Compound & Space group & Theory & Result \\
\hline
cubic Ba$_2$MgIrO$_6$ & Fm-3m, no. 225 & HSE & calculated least direct gap 1.76 eV \\
Lu4O4NCl & P-3m1 & GGA-PBE & magnetic moment 0.00 μB per atom \\
Tl3MnBr5 & P63/mcm & r2SCAN+U+rVV10 & formation energy -1.03 eV per atom \\
cubic NaBiSe$_2$ & Fd-3m, no. 227 & GGA-PBE & magnetic moment 0.00 μB per atom \\